Simulation summary

Calculations on Ni5Zn2Ge (nickel zinc germanide) in I4/mmm, No. 139 with DFT-r2SCAN yield a resistivity times mean free path along worst axis of 11.8 ×10⁻¹⁶ Ω m².
Calculations on CaMg2Pd2 in I4/mmm with DFT-r2SCAN yield a resistivity times mean free path along worst axis of 16.3 ×10⁻¹⁶ Ω m².